{"formula": "Sr2TeCl2", "sg": "R-3m", "case": "on the lattice of Sr2TeBr2", "xc": "rev-vdW-DF2", "incompressibility [GPa]": 6}